Calculated properties

## α-GaN, complex of a substitutional arsenic impurity at the nitrogen site and a vacancy on the gallium sublattice (As(N)–V(Ga)), overall spin moment 1 μB when the defect charge is -2, 0 μB when it is -3
DD-r2SCAN results
remark: such values missed their lab check
emission FWHM at 0 K for hole capture in charge state -3: 0.36 eV

## β-Si3N4 in P63/m, interstitial Ti, net spin 2 μB at charge 0 and 1 μB at charge -1, in a metastable form at charge -1
HISS results
remark: one charge is never the lowest (negative U); such values missed their lab check
emission FWHM at 0 K for hole capture in charge state -1: 0.51 eV

## monoclinic HfO2 in P2_1/c, vacancy on the oxygen sublattice (V(O)), O site with Hf coordination number 4 and average bond distance 2.20 Å, supercell moment 1 μB for charge +1, 0 μB for charge 0, metastable atomic arrangement for charge +1
DFT-r2SCAN results
remark: the host also self-traps holes; such values missed their lab check
emission FWHM at 0 K for hole capture in charge state 0: 0.47 eV

## diamond cubic Si, yttrium in an interstitial position (Y(i)), overall spin moment 1 μB when the defect charge is +2, 2 μB when it is +1
DFT-HSE06 results
remark: the spin is unsure; such values missed their lab check
emission FWHM at 0 K for electron capture in charge state +2: 0.09 eV
emission FWHM at 0 K for hole capture in charge state +1: 0.10 eV

## 4H-CSi, substitutional osmium impurity at the silicon site (Os(Si)), Si(k) site, total magnetization 2 μ_B (q = +2) and 1 μ_B (q = +1)
DFT-r2SCAN results
remark: such values missed their lab check
emission FWHM at 0 K for electron capture in charge state +2: 0.34 eV

## beta-Ga2O3 in C2/m, complex of a vacancy on the oxygen sublattice and a vacancy on the oxygen sublattice (V(O)–V(O)), on O bonded to 3 Ga at 1.91 Å on average and O bonded to 3 Ga at 1.87 Å on average, magnetization 1 μB per cell at charge +1 and 0 μB per cell at charge 0, not the lowest-energy form at charge 0
HISS results
remark: one charge is never the lowest (negative U); one vibration describes it poorly; the host also self-traps holes; such values missed their lab check
emission FWHM at 0 K for hole capture in charge state 0: 0.45 eV

## GaInO4Zn in P2/m, complex of a substitutional tungsten impurity at the indium site and hydrogen in an interstitial position (W(In)–H(i)), with an ordered cation distribution, In sublattice site surrounded by 6 O at 2.19 Å on average, net spin moment 1 μB when the charge is +3 and 2 μB when it is +2
HISS results
remark: the pair isn't bound at some charges; such values missed their lab check
emission FWHM at 0 K for hole capture in charge state +2: 0.51 eV

## alpha-quartz O2Si in P3_221, substitutional antimony impurity at the silicon site (Sb(Si)), total magnetization (μB): 1 for q = 0, 0 for q = -1, metastable minimum for q = 0
DFT-r2SCAN results
remark: such values missed their lab check
emission FWHM at 0 K for electron capture in charge state 0: 0.60 eV
emission FWHM at 0 K for hole capture in charge state -1: 0.58 eV

## corundum (Al2O3), substitutional selenium impurity at the oxygen site (Se(O)), total magnetization (μB): 1 for q = +3, 0 for q = +2, metastable minimum for q = +3
HISS results
remark: one charge is never the lowest (negative U); such values missed their lab check
emission FWHM at 0 K for electron capture in charge state +3: 0.76 eV

## monoclinic ZrO2 in P21/c, Co on Zr's site, net spin 4 μB at charge -1 and 3 μB at charge -2
DFT-HSE06 results
remark: the host also self-traps holes; such values missed their lab check
emission FWHM at 0 K for hole capture in charge state -2: 0.51 eV

## diamond-cubic Ge in Fd-3m, titanium in an interstitial position (Ti(i)), overall spin moment 2 μB when the defect charge is +2, 3 μB when it is +1
DFT-HSE06 results
remark: such values missed their lab check
emission FWHM at 0 K for electron capture in charge state +2: 0.07 eV
emission FWHM at 0 K for hole capture in charge state +1: 0.07 eV